Simulation summary

Compound & Space group & System & Functional & Remark & Result \\
\hline
Ag$_3$PTe$_4$ (100) & Pmn2$_1$ & film thickness 8.7 Å & HSE06 hybrid DFT & - & ionization energy 4.9 eV \\
Ga$_4$BP$_5$ (11$\bar{2}$0) & R3m & film thickness 5.6 Å & HSE06 hybrid DFT & - & calculated VBM–CBM gap 0.7 eV \\
Co2B & I4/mcm & V substituting for Co, 6.25% V & PBEsol+DMFT & - & largest screened d-shell local moment in the paramagnetic phase 0.549 Bohr magnetons; largest unscreened (instantaneous) d-shell local moment 1.807 Bohr magnetons \\
Ga$_5$N$_4$As & R3m & neutral V$_\text{N}$ (site 4 of 4), cell size N$_{atoms}$ = 30 & HSE06 hybrid DFT & - & density of states within about 0.4 eV of the Fermi energy 0.145 states/eV per atom \\
MgRh$_4$Zn$_2$In & P4/mmm & - & DFT-LDA & - & density of states within about 0.4 eV of the Fermi energy 0.583 states/eV per atom \\
LiNbO2 & P63/mmc & - & HSEsol & - & calculated largest spacing between adjacent energy levels near the Fermi level 2.422 eV; calculated HOMO-LUMO energy gap ΔE$_{HL}$ 2.422 eV \\
BaZnO2 & Pna21 & (100) surface, 12.6 Å film & HSE06 hybrid DFT & - & surface formation energy 0.5 J/m^2 \\
Pd2InPb3 & Fmm2 & - & DFT (PBEsol) & - & ΔE$_f$ -0.3 eV per atom \\
BiNbO$_4$ & I4$_1$/a & neutral V$_\text{O}$, pure-element reservoirs, 24-atom supercell & TM & doubtful: it includes the strain energy of another functional's geometry & energy of formation 5.0 eV \\
CsKPt$_2$O$_4$ (010) & Amm2 & film thickness 12.7 Å & r2SCAN meta-GGA & - & density of states within about 0.2 eV of the Fermi energy 0.522 states/eV per atom \\
Nb$_2$CuSn & P4/mmm & neutral V$_\text{Nb}$, cell size N$_{atoms}$ = 32 & r2SCAN+SOC & - & density of states within about 0.4 eV of the Fermi energy 0.505 states/eV per atom \\
La$_2$FeGaC & P4/mmm & - & r2SCAN+rVV10 & - & density of states within about 0.4 eV of the Fermi energy 0.732 states/eV per atom; spin polarisation in the vicinity of the Fermi level -6.10 %; maximum site-projected spin moment 1.924 Bohr magnetons \\
Ni$_5$AlAs & P4/mmm & - & DFT (PBEsol) & - & density of states within about 0.4 eV of the Fermi energy 0.382 states/eV per atom \\
In$_2$Ga$_2$ZnCuO$_8$ & Pm & - & r2SCAN meta-GGA & - & maximum site-projected spin moment 0.682 Bohr magnetons; E$_{mix}$ (ref. InGaZnO$_4$ and InGaCuO$_4$, both R3m) 7.030 meV atom⁻¹ \\
Rb$_2$KNbO$_4$ & I$\bar{4}$2m & Ba$_\text{K}$, 1/4 substitution & OFR2 & - & substitution energy E$_{sub}$ -0.4 eV \\
Ba$_2$RhBiN & P4/mmm & O$_\text{N}$, 1/6 substitution & r2SCAN meta-GGA & - & a 6.117 Å; c-axis lattice parameter 3.760 Å; doped-site bond distance d$_{avg}$, averaged over the 2 nearest neighbours 1.996 Å; relative variation of the volume per atom -0.082 % \\